Calculated properties

HSE06 ΔSCF on r2SCAN+rVV10 geometries predicts that a surface Hf atom (bonded to 4 O and 2 F, and to O of the adsorbate; 1.0 Å below the adsorbate-free surface's top heavy atom) beside intact adsorbed H2O2 on monoclinic HfO2 with a fluorinated (001) face carrying bridging fluorine at an areal density of 7.6 nm⁻² (surface coverage 0.95 nm⁻²) (remark: its lab check passed, but had no case like this; one of several forms of this termination; the surface is metastable, as it has a lower form; its calibration, in a metal, may not carry over; less sure for a transition metal in a compound) has a Hf 4f7/2 core ionization energy (relative to the vacuum level of the surface with no adsorbate, calibrated using one experimental peak) of 22.82 eV.